Rb3CrF6 (Fm-3m): calculated and measured properties

### Lattice constant a
| source | value | notes |
|---|---|---|
| experiment | 9.03 Å | cubic high-temperature form |
| PBE+U | 9.214 Å | calculated |
| DFT-HSE06 | 9.099 Å | calculated |